First-principles data

We ran r2SCAN on intermetallic CaSn2 (Cmcm) and found that its volumetric mass density is 5.55 g/cm3, its energy above the convex hull of competing phases is 121 meV atom⁻¹, its atomization energy per atom is 3.30 eV/atom and its total DOS at the Fermi energy is 0.56 per eV per atom.

When Tl2PoSe4 (C2/m) is calculated with r2SCAN+rVV10, the enthalpy of formation is -0.25 eV/atom.